Computed values

| Formula | Space group | Case | Method | Remark | Result |
|---|---|---|---|---|---|
| Ga2 N1 P1 | P3̄m1 | at 3 GPa | rVV10 | - | density of states within about 0.2 eV of the Fermi energy 0.259 states/eV per atom |
| Ga2 Ge2 Te5 | P3̄m1 | +1.6% biaxial strain in the (0001) plane | rev-vdW-DF2 | doubtful | density of states within about 0.2 eV of the Fermi energy 0.402 states/eV per atom; E_strained − E_unstrained 3.411 meV per atom |